First-principles data

crystal	symmetry	system	theory	remark	result
CSiZr<sub>3</sub>	No. 63	-	r2SCAN	-	calculated density 6.04 g cm⁻³; decomposition energy (negative if stable) 28 meV atom⁻¹; cohesive energy E<sub>c</sub> 6.75 eV per atom; N(E<sub>F</sub>) 0.52 per eV per atom
Ag<sub>3</sub>RbTe<sub>2</sub>	No. 12	-	HSE06	-	calculated direct gap E<sub>g</sub>^dir 1.01 eV
chalcopyrite cadmium silicon phosphide	-	temperature: 300, mass of: P, mass: 74.9	Boltzmann equation in r2SCAN+rVV10, with P's mass set to 74.9	-	Tr(κ<sub>ph</sub>)/3 at room temperature from the phonon Boltzmann equation at the r2SCAN level, with one atomic species assigned a different mass 11.88 W/(m·K); phonon thermal conductivity κ<sub>ph</sub> in the highest-κ direction at room temperature, from the Boltzmann equation with r2SCAN and a modified mass for one element 12.29 W/(m·K); lattice thermal conductivity along the least conductive direction at room temperature (BTE, r2SCAN, one element's atomic mass modified) 11.06 W/(m·K); ratio of κ<sub>ph</sub> along the most conductive direction to that along the least conductive at room temperature with one element assigned a different mass (Boltzmann transport, r²SCAN meta-GGA) 1.11; direction-averaged κ<sub>L</sub> at room temperature without isotope scattering (r2SCAN phonon BTE, modified atomic mass for one element) 12.07 W/(m·K); mean relative phonon linewidth at room temperature (BTE, r2SCAN, one element's mass changed) 0.77 %
Li4Mn3Fe(BO3)4	P1	-	r2SCAN+U	-	minimum optical phonon frequency at q = 0 92 cm⁻¹
AgScSn<sub>2</sub>	No. 123	-	r2SCAN	-	magnetic moment 0.00 Bohr magnetons per atom
Cd<sub>3</sub>MgTe<sub>4</sub>	No. 38	(010)-oriented surface	r2SCAN	-	specific surface energy 0.37 J/m²
monocalcium aluminate (CaAl<sub>2</sub>O<sub>4</sub>)	No. 227	-	r2SCAN, harmonic	-	lowest Γ-point optical phonon frequency (r2SCAN, negative if imaginary) 231 cm⁻¹; highest Γ-point phonon frequency without LO-TO splitting (r2SCAN) 779 cm⁻¹; r2SCAN frequency of the softest cell-doubling mode (imaginary shown as negative) 81 cm⁻¹; r2SCAN most negative phonon frequency (0 if no imaginary modes) 0 cm⁻¹; maximum phonon wavenumber at the r2SCAN level 800 cm⁻¹; r²SCAN mean phonon frequency 419 cm⁻¹
Al<sub>2</sub>Ti	No. 65	-	r2SCAN	-	minimum over directions of the r2SCAN phonon-limited resistivity ρ at room temperature 12.19 μΩ-cm
Cd<sub>2</sub>HgMgS<sub>4</sub>	No. 121	-	r2SCAN	-	r2SCAN phonon thermal conductivity in the a direction at room temperature from Boltzmann transport theory 2.50 W/(m·K); lattice thermal conductivity along the b axis at room temperature (BTE, r2SCAN) 2.50 W/(m·K); lattice thermal conductivity κ<sub>L</sub> in the c direction at room temperature from the phonon BTE with the r2SCAN functional 1.97 W/(m·K); thermal-conductivity-weighted median phonon mean free path at room temperature from r2SCAN BTE calculations 63.6 nm; lattice contribution to the thermal conductivity at room temperature (directional average, single isotope per element, r2SCAN + BTE) 2.36 W/(m·K); four-phonon contribution to the total scattering rate of heat-carrying phonons at room temperature (BTE, r2SCAN) 31.6 %
C<sub>2</sub>HfNb<sub>2</sub>	No. 71	(001)-oriented surface	r2SCAN	-	specific surface energy 2.91 J/m²
AlMnSi	No. 107	-	r2SCAN	-	B<sub>0</sub> 188 GPa
CsLaTe<sub>3</sub>Zn	No. 63	bands: r2scan, direction: fastest, kelvin: 300, field: 100, length: 50	Monte Carlo on r2SCAN's valleys	with couplings borrowed from higher states	average electron transit velocity for the first 50 nm traveled in a 100 kV/cm field 0.58 10⁷ cm/s; μ<sub>e</sub> along the field (Monte Carlo) 65 cm2/V·s
CuIn<sub>2</sub>LiTe<sub>4</sub>	No. 82	-	AMSET without the carriers' screening of phonons (r2SCAN's bands fitted to HSE06's, with spin-orbit coupling)	-	Fröhlich scattering fraction for holes in the impurity-free crystal at 600 K 93 %; AMSET peak σS² along the most favorable axis divided by σS² along the least favorable axis at equal p-type doping and 600 K 1.1; peak thermoelectric power factor (PF) for holes along the most favorable axis calculated with AMSET at 600 K 16.9 μW/(cm K²); AMSET electrical conductivity at 600 K for a hole concentration of 10¹⁹ cm⁻³ 53 S/cm; AMSET carrier mobility at a p-type doping level of 10¹⁹ cm⁻³ and T = 600 K 33 cm2/V·s
CaN<sub>3</sub>Ti<sub>2</sub>	No. 164	-	r2SCAN	-	logarithmic average phonon frequency ω<sub>log</sub> in r2SCAN 29.0 meV; intrinsic London penetration depth calculated with r²SCAN 68 nm; r2SCAN superconducting coherence length in the clean limit 30 nm; superconducting gap variation over the Fermi surface (r2SCAN) 22 %; twice the first moment of the Eliashberg function α²F(ω) in r2SCAN 1086 meV²
Y2GeAs	Cmcm	-	r2SCAN+rVV10, from the optical spectrum	-	free-carrier plasma frequency ω<sub>p</sub> 2.80 eV
AlCo<sub>3</sub>O<sub>6</sub>	No. 146	-	r2SCAN+U	-	elastic shear modulus 168 GPa; Young's modulus 417 GPa